crystal  case  theory  remark  harmonic frequency [cm-1]  harmonic frequency of the deuterated isotopologue (D replacing H) [cm-1]
amorphous SiO₂ with 4.1 OH/nm²  band of the torsion of OH bonded to Si (one mode per cell) at the reacting site before the step O-H* + O-Hf(C5H5)(NMe2)2* → (O)2Hf(C5H5)(NMe2)* + HNMe2 (earlier: HfCp(NMe2)3 binds at O-H and loses NMe2 as HNMe2), 1.5 nm² cell  r2SCAN+rVV10  such values missed their lab check in r2SCAN+rVV10; one small patch, and a learned potential made the glass  896  648